Computed values

Task: estimate the PET-MAD-S 1.6 (machine-learned potential) result for Ge7S2Se5 (space group C2/m).
Answer: Hill shear modulus 31.04 GPa and Hill Young's modulus EH 74.15 GPa